Simulation summary

tetragonal PbCu2FeSe4 (space group I-42m) by DFT (r2SCAN) → bulk modulus 58 GPa
orthorhombic Zr3B4 (space group Immm) by r2SCAN, harmonic → highest frequency in the r²SCAN phonon dispersion 696 cm⁻¹, r2SCAN minimum phonon frequency ω_min over cell-doubling modes (< 0 if imaginary) 108 cm⁻¹, high-to-low edge ratio of the lowest-lying vibrational band gap at the r2SCAN level (1 if no gap opens) 1.49, volumetric heat capacity at 298 K in the harmonic approximation (r2SCAN) 2.472 MJ/(m³·K)
(110)-oriented tetragonal PrZnGa3 surface (space group I-4m2) by DFT (r2SCAN) → vacuum work function 3.92 eV
orthorhombic SrBi2 (space group Cmcm) by r2SCAN+rVV10 → intraband plasma frequency for a-axis polarisation 5.59 eV, intraband plasma frequency for b-axis polarisation 1.50 eV, ω_p,c 5.15 eV, plasma frequency maximized over polarization directions 5.59 eV